DFT results

| Formula | Symmetry | Case | Functional | Remark | Result | experiment |
|---|---|---|---|---|---|---|
| Cl₄F₄Ge₂Sn | No. 12 | - | HSE06+BSE | - | binding energy of the first direct exciton 0.940 eV | - |
| CaCl₄Cs₂ | No. 139 | - | HSE06+BSE | - | binding energy of the first direct exciton 1.055 eV; photon energy of the first optically allowed exciton resonance 5.418 eV; index of refraction n at a wavelength of 589 nm accounting for electron-hole attraction 1.751 | - |
| Cu₂LiS₂Se₂Ta | No. 3 | - | G0W0+BSE | - | binding energy of the first direct exciton 0.678 eV | - |
| platinum(IV) sulfide | No. 166 | 2D slab, 1 layer | G0W0+BSE | - | binding energy of the first direct exciton 0.725 eV; photon energy of the first optically allowed exciton resonance 2.790 eV | - |
| GaO₅SrTa | No. 15 | - | HSE06+BSE | - | binding energy of the first direct exciton 0.717 eV; reflectance R at λ = 589 nm 12.37 %; index of refraction at 589 nm 2.085 | - |
| BaO₆SrTaY | No. 82 | - | HSE06+BSE | - | binding energy of the first direct exciton 0.712 eV; photon energy of the first optically allowed exciton resonance 4.798 eV; index of refraction n at a wavelength of 589 nm accounting for electron-hole attraction 2.173 | - |
| 12H-cadmium(II) iodide | No. 164 | 2D slab, 1 layer | HSE06+BSE | - | binding energy of the first direct exciton 1.141 eV; photon energy of the first optically allowed exciton resonance 2.958 eV | - |
| silicon dioxide | No. 180 | - | HSE06+BSE | - | binding energy of the first direct exciton 1.307 eV; index of refraction n at a wavelength of 589 nm accounting for electron-hole attraction 1.548 | refractive index = 1.54 (high (β) quartz, at 589 nm, mean over directions, high-temperature form); SiO2 (α-quartz, P3121): exciton binding energy = 0.6 eV (single crystal, approximate, absorption edge minus first exciton peak) |
| GeO₄Ti | No. 88 | - | HSE06+BSE | - | binding energy of the first direct exciton 0.460 eV; photon energy of the first optically allowed exciton resonance 3.932 eV; index of refraction n at a wavelength of 589 nm accounting for electron-hole attraction 2.528 | - |
| CaB2SnO6 | R-3 | - | G0W0+BSE | - | binding energy of the first direct exciton 0.825 eV; photon energy of the first optically allowed exciton resonance 6.260 eV; index of refraction n at a wavelength of 589 nm accounting for electron-hole attraction 1.806 | refractive index = 1.66 (nordenskiöldine, dolomite type, at 589 nm, along c, natural mineral) |
| CdBr2 | R-3m | sheet, 1 layer | HSE06+BSE | - | binding energy of the first direct exciton 1.311 eV; photon energy of the first optically allowed exciton resonance 3.589 eV | - |
| M'-gadolinium tantalate | - | - | HSE06+BSE | doubtful | binding energy of the first direct exciton 0.976 eV; index of refraction n at a wavelength of 589 nm accounting for electron-hole attraction 2.137 | - |